* Zr6ON3 (R3, no. 146): BLYP density of states within about 0.4 eV of the Fermi level 0.449 states/eV per atom
* MgZn2S2Se (Imm2), (100) surface, 9.7 Å film: r²SCAN electron affinity 3.28 eV
* Ca6InO8 (Fm-3m, no. 225), neutral H interstitial (H_i), supercell size: 30 atoms: HSE density of states within about 0.4 eV of the Fermi level 0.278 states/eV per atom
* Ge2SbTe4 (C2/m): r²SCAN shortest distance between two atoms 2.832 Å
* Ga5AlPSb5 (P1, no. 1), neutral antisite P on the Ga sublattice (P_Ga) (site 3 of 5), supercell size: 24 atoms: HSE theoretical gap between filled and empty levels 0.159 eV
* BaPdN (P4_2/mmc, no. 131), neutral N vacancy (V_N), supercell size: 24 atoms: mBEEF density of states within about 0.4 eV of the Fermi level 0.514 states/eV per atom
* Y3IrAu2In3 (P-62m, no. 189), (10-10) surface, 19.8 Å thick layer: r²SCAN work function 3.46 eV
* H2InPO5 (P-1, no. 2), neutral O vacancy (V_O) (site 5 of 5), supercell size: 36 atoms: r2SCAN+D3(BJ) theoretical widest gap near the Fermi level 4.044 eV, theoretical gap between filled and empty levels 4.044 eV
* MoVS3Se (Pm), sheet, 2 layers: LDA density of states within about 0.2 eV of the Fermi level 0.595 states/eV per atom
* D0c Pt3Al, Au dopant on a Pt site (Au_Pt) (site 1 of 2), 1 of 24 replaced: PET-OMat-S (machine-learned potential) substitution energy 0.55 eV
* L10 VIr (P4/mmm), W substituting for V, 1 in 16: r2SCAN+SOC substitution energy 0.63 eV
* MnCoNiSe3 (P2_1/m, no. 11), two-dimensional structure, 1L nanosheet: PBEsol+DMFT largest lasting moment of a d shell in the paramagnet 3.346 μB, largest instantaneous moment of a d shell 3.584 μB
* Ba2SrCaSe4 (P2/m), neutral Se vacancy (next to 3 Ba, 1 Ca and 2 Sr), 32-atom cell: r²SCAN (remark: doubtful) net spin moment of the cell 0.500 μB, largest spin moment on one atom 0.019 μB
* rutile VO2 (P42/mnm), H substituting for O, 1 in 16: HSE density of states within about 0.4 eV of the Fermi level 0.013 states/eV per atom, net spin moment of the cell 9 μB, largest spin moment on one atom 1.559 μB
* Mg2Hg2STe3 (Pm, no. 6): PET-OMat-S (machine-learned potential) transverse speed of sound in a polycrystal 1.477 km/s, elastic Debye temperature 154.4 K
* SrCu3 (C2/m), neutral N interstitial, 36-atom cell, Sr-rich: MACE-MPA-0 (machine-learned potential) defect formation energy -0.13 eV
* MnCo3Al2 (P4/mmm, no. 123), (1 0 1) surface, 5.4 Å thick layer: r²SCAN density of states within about 0.2 eV of the Fermi level 0.404 states/eV per atom, spin polarisation near the Fermi level -7.10 %, largest spin moment on one atom 3.783 μB
* AgInSe2 (R-3m): sX-LDA density of states within about 0.4 eV of the Fermi level 0.222 states/eV per atom
* FePt2 (I4/mmm, no. 139), (1 1 0) surface, 9.6 Å thick layer: GGA-PBEsol surface energy 2.46 J/m2
* La3Au3Al4Ga2 (Cm, no. 8): EV93 theoretical band gap 0.00 eV
* Mg4LaIr2 (P4_2/mnm, no. 136), (0 0 1) surface, 10.0 Å thick layer: v2-sregTM theoretical band gap 0.00 eV
* YAg6Al4 (P-6m2, no. 187): BEEF-vdW density of states within about 0.4 eV of the Fermi level 0.349 states/eV per atom
* HfCo4Zn8 (C2/m, no. 12), neutral antisite Co on the Zn sublattice (Co_Zn) (12-fold site), supercell size: 26 atoms: r²SCAN density of states within about 0.4 eV of the Fermi level 0.469 states/eV per atom, spin polarisation near the Fermi level -18.39 %, net spin moment of the cell 13.46 μB, largest spin moment on one atom 1.817 μB
* InAlSb2 (R3m, no. 160), Si dopant on an Al site (Si_Al) (site 2 of 2), 1 of 8 replaced: HSE theoretical gap between filled and empty levels 0.000 eV